Calculated properties

r²SCAN+rVV10 shifted to the HSE06 gap predicts that C12H12N8NiO (P-1) has a principal index of refraction at λ = 589 nm with vibration direction 27° from c of 1.60, a n(589 nm) at 25° from the a axis of 1.69 and a refractive index at 589 nm in a direction 39° from the b axis of 1.77.

r²SCAN shifted to the HSE06 gap+SOC gives Pa2SrRb2O7 (I4/mmm) an ordinary refractive index at 589 nm of 1.85 and a refractive index n_c at 589 nm of 1.90.

r²SCAN shifted to the HSE06 gap predicts that Sc2OSe2 (C2/m) has a principal index of refraction at λ = 589 nm with vibration direction 50° from c of 2.48, a n(589 nm) at 19° from the a axis of 2.80 and an index of refraction for b-polarized light (589 nm) of 3.06.

r²SCAN shifted to the HSE06 gap gives RaU2O7 (I41/amd) an ordinary refractive index at 589 nm of 2.17 and a refractive index n_c at 589 nm of 1.90.

r²SCAN+U shifted to the HSE06 gap predicts that USr2Rb3O6 (C2/m) has a RI (λ = 589 nm, ⊥ ab plane) of 1.82, a refractive index n along [100] at λ = 589 nm of 1.86 and an index of refraction for b-polarized light (589 nm) of 1.86.

r²SCAN+U+rVV10 shifted to the HSE06 gap gives RbKFeBr4 (P-1) a refractive index at 589 nm in a direction 17° from the b axis of 1.73, a refractive index n for 589 nm light polarised nearly normal to the b–c plane of 1.75 and a principal index of refraction at λ = 589 nm with vibration direction 15° from c of 1.75.

r²SCAN+U shifted to the HSE06 gap gives TaMnBa2O6 (Pnma) a refractive index n along [100] at λ = 589 nm of 2.31, an index of refraction for b-polarized light (589 nm) of 2.27 and a refractive index n_c at 589 nm of 2.27.

r²SCAN shifted to the HSE06 gap gives Pu3PbRb2O12 (R-3m) an ordinary refractive index at 589 nm of 2.33 and a refractive index n_c at 589 nm of 2.18.